First-principles data

At the DFT-PBEsol level, AlBiTe in No. 62 (remark: doubtful: it relaxed to a cell whose proportions differ from the given one's by over 8%) shows a median energy of optical transitions of 2.784 eV.

According to DFT-r2SCAN, Na₂TeF₆ in No. 162 (P-31m order with 33% unlike pairs) has a median energy of optical transitions of 5.812 eV and a total energy with respect to the P312-ordered phase of 369.5 meV per atom.

At the rev-vdW-DF2 level, CHN in No. 107 (at 2 GPa) shows a median energy of optical transitions of 8.494 eV.

At the DFT-r2SCAN level, Cs₂AuRhF₆ in No. 225 (on the lattice of Cs2AgRhF6) shows a median energy of optical transitions of 5.699 eV.

According to HSE06+BSE, SnGeO2 in Pc has a median energy of optical transitions of 4.295 eV.

According to DFT-r2SCAN, orthorhombic cesium lead bromide (-0.8% uniaxial strain along [010]) has a median energy of optical transitions of 6.390 eV, an E_strain of 0.168 meV per atom and a uniaxial tensile stress (negative in compression) of -0.154 GPa.

At the optPBE-vdW level, PdGeS in Pca21 (-0.75% biaxial strain in the (010) plane) shows a median energy of optical transitions of 1.900 eV, an E_strain of 1.546 meV per atom and a ⟨σ∥⟩ (tension positive) of -1.765 GPa.

According to HSE06+BSE, BNH₅I in No. 36 has a median energy of optical transitions of 7.292 eV.

At the DFT-r2SCAN level, Zn2Cd2SSe3 in P-421m (on the lattice of Mg2Zn2SSe3) shows a median energy of optical transitions of 6.021 eV.

At the mTASK level, Ga₂PN in No. 38 shows a median energy of optical transitions of 5.840 eV.

At the HSE06+BSE level, InGaCl₆ in No. 5 shows a median energy of optical transitions of 8.734 eV.

According to B3PW91, Ag2HgSnS2Se2 in C2 (remark: doubtful) has a median energy of optical transitions of 5.031 eV.

At the DFT-r2SCAN level, As₄GeS₈ in No. 216 (at 3 GPa) shows a median energy of optical transitions of 3.889 eV.

At the r²SCAN+D3(BJ) level, sulfur trioxide in No. 14 (+1% biaxial strain in the (001) plane) shows a median energy of optical transitions of 11.59 eV, an E_strain of 0.000 meV per atom and a ⟨σ∥⟩ (tension positive) of 0.527 GPa.

According to mTASK, RhBiSe in No. 198 (at 6 GPa) has a median energy of optical transitions of 2.628 eV.

At the HSE06+BSE level, Ba₂Li₂STeF₂ in No. 99 shows a median energy of optical transitions of 6.076 eV.

According to DFT-r2SCAN, HfZrMo₄O₁₆ in No. 5 (+1% biaxial strain in the (001) plane) has a median energy of optical transitions of 6.994 eV, an E_strain of 1.335 meV per atom and a ⟨σ∥⟩ (tension positive) of 1.929 GPa.

At the HSE06+BSE level, BeHg₃S₄ in No. 215 (at 1 GPa) shows a median energy of optical transitions of 4.536 eV.

At the DFT-r2SCAN level, bismuth trifluoride in No. 194 (at 7.5 GPa) shows a median energy of optical transitions of 8.623 eV.

According to HSE06+BSE, BaCdO2 in P4/nmm has a median energy of optical transitions of 6.310 eV.

At the DFT-PBEsol level, BaSrBi₂O₆ in No. 8 (remark: doubtful: two programs disagree under PBEsol) shows a median energy of optical transitions of 2.408 eV.

At the HSE06+BSE level, lead hexafluorozirconate in No. 67 shows a median energy of optical transitions of 7.716 eV.

At the TASK level, zinc-blende magnesium telluride (-4.5% uniaxial strain along [111], other dimensions held) shows a median energy of optical transitions of 7.242 eV.

According to mBEEF, RbLiGeF₆ in No. 149 (+3% biaxial strain in the (11-20) plane) has a median energy of optical transitions of 16.48 eV.